LaGaAl intermetallic in P$\bar{6}$m2, hexagonal; WC; energy of formation: -0.6 eV/atom
CdZn3Se2Te2 in P3m1; LDA; energy of formation: -0.5 eV/atom
Cl$_5$Cs$_2$OTa in I4mm, tetragonal; r2SCAN; energy of formation: -2.2 eV/atom
La2Ag2ZnHgGa4 in C222; PBEsol+D3(BJ) (remark: doubtful: it includes the strain energy of another functional's geometry); energy of formation: -0.5 eV/atom
lanthanum scandium oxide LaScO$_3$ in Imma, orthorhombic; HSE06; energy of formation: -3.7 eV/atom
hafnium zirconium nitride HfZr$_2$N$_3$ in P$\bar{6}$m2, hexagonal; PBEsol; energy of formation: -1.9 eV/atom
lutetium gallium selenide LuGaSe$_2$ in Pm, monoclinic; HSE06 (remark: doubtful: it includes the strain energy of another functional's geometry); energy of formation: -1.3 eV/atom
WPt2Ni in I-4m2; N12; energy of formation: -0.2 eV/atom
Cu$_2$GaAl$_2$ intermetallic in P$\bar{3}$m1, trigonal; SevenNet-l3i5 (machine-learned potential); energy of formation: -0.1 eV/atom
RbTlCuAuI4 in C2; r2SCAN; energy of formation: -0.8 eV/atom
lithium calcium titanium oxide Li$_2$CaTiO$_4$ in I$\bar{4}$2m, tetragonal; MACE-MPA-0 (machine-learned potential); energy of formation: -2.8 eV/atom
nickel aluminum phosphide NiAlP in F$\bar{4}$3m, cubic; BLYP; energy of formation: -0.5 eV/atom